Computed values

When TlBiSb (P-6m2) is calculated with r²SCAN+rVV10, the formation energy is 0.04 eV atom⁻¹.
When Tl2SnI6 (Fm-3m) is calculated with Meep, on r²SCAN with the gap of HSE06, the wire-grid polarisation extinction ratio for 193 nm light is 14.6 dB and the transmittance of the wire-grid polariser at a wavelength of 193 nm is 26 %.
When Hf2Pt4InSn (P-3m1) is calculated with r2SCAN, the theoretical band gap Eg is 0.00 eV.
We ran r²SCAN+U on Ba2NiTeO6 (Fm-3m) and found that its largest atomic magnetic moment is 1.73 Bohr magnetons, its μ0M is 0.00 T and its energy of the lowest non-ferromagnetic order relative to the ferromagnetic state is -25 meV per magnetic atom.
When Ca4Sc3N5 (Immm) is calculated with r2SCAN, the formation energy is -1.41 eV atom⁻¹.
When CsTlBa2V2O8 (P3) is calculated with r2SCAN, the magnetic moment is 0.00 μ_B/atom.
We ran r2SCAN on Co2Pd3O9 (P-1) and found that its shear modulus is 95 GPa and its elastic modulus is 247 GPa.
We ran r2SCAN on Y2Au6Cd (Immm) and found that its magnetic moment is 0.00 μ_B/atom.
We ran r²SCAN, from the optical spectrum on La2ZnO2 (I4/mmm) and found that its free-carrier plasma energy is 3.44 eV.
We ran Boltzmann equation in r²SCAN, with Ho's mass set to 88.9 on HoYO2(O2) (Cm) (temperature: 300, mass of: Ho, mass: 88.9) and found that its Tr(κph)/3 at T = 300 K from the phonon Boltzmann equation at the r2SCAN level, with one atomic species assigned a different mass is 17.61 W/mK, its largest principal value of the r2SCAN BTE lattice thermal conductivity tensor at 300 K with the mass of one element artificially altered is 18.92 W/mK, its lattice thermal conductivity along the least conductive direction at 300 K (BTE, r2SCAN, one element's atomic mass modified) is 15.55 W/mK, its ratio of maximum to minimum directional lattice thermal conductivity at 300 K from the Boltzmann transport equation with r2SCAN and an altered atomic mass for one element is 1.22, its isotopically pure average lattice thermal conductivity at 300 K (r2SCAN, BTE, one element's mass changed) is 17.62 W/mK and its mean relative phonon linewidth at 300 K (BTE, r2SCAN, one element's mass changed) is 1.22 %.
We ran AMSET without the carriers' screening of phonons (r²SCAN's bands fitted to HSE06's, with spin-orbit coupling) on MgAs2Te2Se2 (R-3m) (temperature: 300, bands: hse06, carriers: electrons, doping: 19) and found that its n-type carrier mobility at 300 K computed with AMSET is 148 cm² V⁻¹ s⁻¹, its AMSET electron mobility along the second-best axis at 300 K is 166 cm² V⁻¹ s⁻¹, its relative contribution of polar optical phonons to electron scattering in the pure crystal at 300 K is 95 %, its polar optical phonon scattering rate of electrons in the pure crystal at 300 K is 44.7 per ps, its AMSET-calculated mobility at 300 K for an electron concentration of 10¹⁹ cm⁻³ is 133 cm² V⁻¹ s⁻¹ and its σ (AMSET, ne = 10¹⁹ cm⁻³, T = 300 K) is 213 S/cm.
When Cu2MgGeTe4 (I-42m) is calculated with r2SCAN, the volume per atom is 28.4 A^3/atom.
When Zn2FeF6 (C2/m) is calculated with r²SCAN+U, the volume per atom is 12.2 A^3/atom.
When Li4ZrGa6Al9 (R-3m) is calculated with r2SCAN, the crystallographic density Dx is 4.00 g/cm³, the decomposition energy ΔEd (compound minus competing phases) is 62 meV/atom, the crystal binding energy relative to isolated atoms is 3.27 eV atom⁻¹ and the electronic density of states at the Fermi level N(EF) is 0.28 per eV per atom.
We ran r²SCAN+U on CoAl2BO6 (Pnma) and found that its formation energy is -2.64 eV atom⁻¹.
We ran r2SCAN on AcHO (P4/nmm) and found that its shear modulus is 27 GPa and its elastic modulus is 71 GPa.
We ran r2SCAN on SrLaNiH5 (P21/m) and found that its B0 is 59 GPa.
We ran Boltzmann equation in r²SCAN on Cs3Al3OSe4S (P-1) (temperature: 300) and found that its isotropic average of the lattice thermal conductivity at 300 K at the r2SCAN level is 0.37 W/mK, its lowest directional κL at 300 K (r2SCAN, phonon BTE) is 0.19 W/mK, its max-to-min anisotropy ratio of the phonon thermal conductivity at 300 K from r²SCAN BTE calculations is 3.70, its mean fractional phonon linewidth at T = 300 K from r²SCAN Boltzmann transport calculations is 5.80 % and its ratio of coherence conductivity κc to total lattice thermal conductivity κL at 300 K (BTE with the r2SCAN functional) is 41.00 %.
Measurements on ZnGeN2 (Pna21) find a band gap of 3.4 eV (direct). We ran HSEsol on ZnGeN2 (P-4m2) and found that its theoretical band gap Eg is 2.62 eV.
We ran r²SCANh on MnV5O12 (C2) and found that its theoretical band gap Eg is 1.29 eV.
When Ta16B15 (Cmm2) is calculated with r2SCAN, the crystallographic density Dx is 14.15 g/cm³, the decomposition energy ΔEd (compound minus competing phases) is 39 meV/atom, the crystal binding energy relative to isolated atoms is 7.92 eV atom⁻¹ and the electronic density of states at the Fermi level N(EF) is 0.21 per eV per atom.
When CdZn2(CN2)3 (F222) is calculated with r2SCAN, the magnetic moment is 0.00 μ_B/atom.
When Sr2Pb (Pnma) is calculated with HSE06, the theoretical min. direct gap is 0.26 eV.
We ran r2SCAN on BeMoO4 (I-4) and found that its crystallographic density Dx is 2.45 g/cm³, its decomposition energy ΔEd (compound minus competing phases) is 13 meV/atom and its crystal binding energy relative to isolated atoms is 5.82 eV atom⁻¹.